Compound	Space group	System	Theory	Remark	Result
VO₂(R)	-	(101) surface plane, 4.8 Å thick film	PBEsol+SOC	-	density of states within about 0.2 eV of the Fermi level 0.240 states/eV per atom; largest spin moment on one atom 1.036 μB; largest orbital moment on one atom, in size 0.015 μB
Pd₄Au₃Sn₂(010) surface	#12	6.2 Å thick film	WC	doubtful	density of states within about 0.2 eV of the Fermi level 0.359 states/eV per atom
LaRh₂Si₂N(100) surface	#139	6.0 Å thick film	DFT-HSE06	-	density of states within about 0.2 eV of the Fermi level 0.341 states/eV per atom
NbTe2	P63/mmc	sheet, 3 layers	HSE06+D3(BJ)	-	density of states within about 0.2 eV of the Fermi level 0.552 states/eV per atom
H₂V₂O₅(100) surface	#12	17.9 Å thick film	DFT-PBEsol	-	density of states within about 0.2 eV of the Fermi level 0.339 states/eV per atom; spin polarisation near the Fermi level 95.94 %; largest spin moment on one atom 0.947 μB
TiV3	P4/nmm	-	DFT-HSE06	-	density of states within about 0.2 eV of the Fermi level 1.234 states/eV per atom
Au₂SnBi(100) surface	#59	8.8 Å thick film	vdW-DF3-opt1	doubtful	density of states within about 0.2 eV of the Fermi level 0.476 states/eV per atom
Ba₂PtAl	#160	-	WC	doubtful: it relaxed to a cell whose proportions differ from the given one's by over 8%	density of states within about 0.2 eV of the Fermi level 0.932 states/eV per atom; mean Fermi velocity 2.946 10⁵ m/s
La₃Pt₂Cu₄	-	(001) slab, approximately 8 Å in thickness, {10-11}-oriented in the parent hexagonal frame, silver in place of the outermost copper	DFT-r2SCAN	-	density of states within about 0.2 eV of the Fermi level 0.577 states/eV per atom
Sc3Zr2N4	R-3m	(10-11) surface, 8.3 Å film	DFT-HSE06	-	density of states within about 0.2 eV of the Fermi level 0.442 states/eV per atom
Cu3Zn	Pm-3m	(111) surface, 8.4 Å film	DFT (LDA)	-	density of states within about 0.2 eV of the Fermi level 0.423 states/eV per atom
VTe2	R3m	-	r2SCAN+D3(BJ)	-	density of states within about 0.2 eV of the Fermi level 0.221 states/eV per atom; mean Fermi velocity 1.843 10⁵ m/s; spin polarisation near the Fermi level 73.28 %; largest spin moment on one atom 1.249 μB